DFT results

Formula & Symmetry & Theory & Shear modulus [GPa] & Tensile modulus [GPa] \\
\hline
Mn$_2$FeN$_2$ & I4/mmm, #139 & r²SCAN & 104 & 252 \\
MoMn$_3$C & P$\bar{4}$m2, #115 & r²SCAN & 91 & 212 \\
BeAlZrBO$_6$ & P$\bar{1}$, #2 & r²SCAN & 144 & 357 \\
Fe3Pd & Fm-3m & r²SCAN & 68 & 180 \\